Computed values

1T-PdSe2, (11-20) face, 3.8 Å thick film
functional: PBEsol+DMFT
long-time d-shell moment in the paramagnet (maximum over sites): 0.050 μB
largest unscreened (instantaneous) d-shell local moment: 0.835 μB
quasiparticle mass enhancement 1/Z: 1.052